AsLi$_4$P$_3$Se$_8$ [Cm, monoclinic]
functional: revPBE
remark: doubtful: it includes the strain energy of another functional's geometry
ΔE$_{mix}$ vs. C2/m LiAsSe$_2$ and C2/m LiPSe$_2$: 1.335 meV per atom

As$_3$Li$_4$PSe$_8$ [Cm, monoclinic]
functional: PBEsol
ΔE$_{mix}$ vs. C2/m LiAsSe$_2$ and C2/m LiPSe$_2$: 0.751 meV per atom